First-principles data

Within r²SCAN+rVV10, a top Ag atom (originally bonded to 4 Cl) carrying 1 TMEDA (TMEDA = tetramethylethylenediamine) on AgCl(100) (1.81 nm² cell) (remark: the whole slab distorted, so it may not be the real surface) is found to have a q_Bader(Ag) of 0.59 e, a total ligand charge by Bader partitioning of 0.22 e, an outward shift of the Ag atom of 0.49 Å, a shortest Ag-surface bond distance, d_min of 2.58 Å and a number of surface bonds retained by the Ag atom of 2.

Silver at an interstitial site (Agᵢ) in C-type Dy₂O₃ was studied in r2SCAN, where its Q_Bader(Ag), q = +3 equals 0.87 e, its Q_Bader(Ag), q = +2 equals 0.70 e and its Q_Bader(Ag), q = +1 equals 0.46 e.